Computed values

Formula & Space group & Case & Method & Result & experiment \\
\hline
MgSc3Ni8 & Cm & Cu substitutional on Ni (site 1 of 4), 1 out of 24 & r²SCAN & length of lattice vector a 8.367 Å; lattice constant b 4.831 Å; c-axis length 8.355 Å; average nearest-neighbor distance at the 6-coordinate dopant site 2.429 Å; per-atom volume change ΔV/V0 0.373 % & - \\
2H-ZnS & - & - & r²SCAN & length of lattice vector a 3.805 Å; c-axis length 6.244 Å & a = 3.819, c = 6.246 Å (2H) \\
Cu2HgSiS4 & Pmn21 & Sb substitutional on Cu, 1 out of 8 & r²SCAN & length of lattice vector a 7.589 Å; lattice constant b 6.514 Å; c-axis length 6.498 Å; per-atom volume change ΔV/V0 4.432 % & - \\
InAlB4N6 & P3m1 & Ga substitutional on In, 1 out of 4 & r²SCAN & length of lattice vector a 2.790 Å; c-axis length 14.11 Å; average nearest-neighbor distance at the 4-coordinate dopant site 1.921 Å; per-atom volume change ΔV/V0 -1.511 % & - \\
Te2As2S & C2/m & - & rVV10 & length of lattice vector a 6.918 Å; lattice constant b 3.988 Å; c-axis length 9.992 Å; mass density 5.412 g/cm3; mean nearest-neighbour (NN) spacing 2.816 Å; mean bond length at the As site for 6-fold coordination 2.822 Å & - \\
AgFeO2 & - & film, in (001) orientation,, thickness t ≈ 10 Å (ordered-cell indices) & GGA-PBEsol & length of lattice vector a 2.736 Å; lattice constant b 12.77 Å; mean nearest-neighbour (NN) spacing 1.933 Å; thickness between the outermost atoms 8.306 Å & - \\
ZrRh3Ge2 & P63/mmc & - & r²SCAN & length of lattice vector a 4.252 Å; c-axis length 11.72 Å; mass density 9.869 g/cm3; mean nearest-neighbour (NN) spacing 2.580 Å; min. internuclear distance 2.486 Å & - \\
Y2Ir3GaSi4 & P-4m2 & Al substitutional on Ga, 1 out of 4 & r²SCAN & length of lattice vector a 4.081 Å; c-axis length 10.11 Å; average nearest-neighbor distance at the 4-coordinate dopant site 2.531 Å; per-atom volume change ΔV/V0 0.040 % & - \\
Pb4SSeTe2 & R-3m & P substitutional on Se, 1 out of 4 & r²SCAN & length of lattice vector a 4.425 Å; c-axis length 43.65 Å; average nearest-neighbor distance at the 6-coordinate dopant site 2.962 Å; per-atom volume change ΔV/V0 -1.394 % & - \\
Th2NBiS & I-4m2 & - & r²SCAN & length of lattice vector a 4.317 Å; c-axis length 13.63 Å; mass density 9.404 g/cm3; mean nearest-neighbour (NN) spacing 2.791 Å; mean bond length at the S site for 4-fold coordination 2.577 Å & - \\
Mo & Im-3m & Ti at a substitutional site, 1 out of 32 & r²SCAN & length of lattice vector a 3.150 Å; average nearest-neighbor distance at the 8-coordinate dopant site 2.744 Å; per-atom volume change ΔV/V0 -0.066 % & - \\
In3Ga2P4As & Cm & Pb substitutional on Ga (site 2 of 2), 1 out of 6 & r²SCAN & length of lattice vector a 13.59 Å; lattice constant b 4.141 Å; c-axis length 10.06 Å; average nearest-neighbor distance at the 4-coordinate dopant site 2.693 Å; per-atom volume change ΔV/V0 3.295 % & - \\
Rh7In & Fm-3m & Cd substitutional on In, 1 out of 4 & r²SCAN & length of lattice vector a 7.710 Å; average nearest-neighbor distance at the 12-coordinate dopant site 2.728 Å; per-atom volume change ΔV/V0 -0.118 % & - \\
Sr3ScRhO6 & R-3c & La substitutional on Sr, 1 out of 12 & r²SCAN & length of lattice vector a 9.676 Å; c-axis length 11.10 Å; average nearest-neighbor distance at the 8-coordinate dopant site 2.569 Å; per-atom volume change ΔV/V0 0.445 % & - \\
Ge4Si3 & Imm2 & As substitutional on Si (site 2 of 6), doped with 8.33% arsenic & r²SCAN & length of lattice vector a 3.952 Å; lattice constant b 3.941 Å; c-axis length 39.00 Å; average nearest-neighbor distance at the 4-coordinate dopant site 2.498 Å; per-atom volume change ΔV/V0 0.672 % & - \\
Si3C2Ge & Pmn21 & - & r²SCAN & length of lattice vector a 3.121 Å; lattice constant b 10.79 Å; c-axis length 4.567 Å; mass density 3.904 g/cm3; mean nearest-neighbour (NN) spacing 1.977 Å; min. internuclear distance 1.890 Å & - \\